{"formula": "CH4 adsorbed on low-cristobalite SiO2(101) with a surface Si–H density of 4.9 nm⁻²", "case": "intact molecule, surface coverage 0.61 nm^-2", "xc": "ωB97M-V//r2SCAN+rVV10", "remark": "not checked against measurements", "E_ads (negative for stable adsorption) [eV]": -0.15}
{"formula": "extra H atom at an interstitial site near the amorphous HfO2/amorphous Al2O3 interface", "case": "on the a-Al2O3 side, 1.1 Å from interface 1, bonds: 1 O at charge +1, 1 Al and 1 Hf at charge -1", "xc": "HISS", "remark": "one site in one model; its depth differs with its charge; the same calculation in HSE06 missed its lab check", "thermodynamic charge-state transition energy (+1/-1) measured from the valence band top of amorphous HfO2 [eV]": 4.42}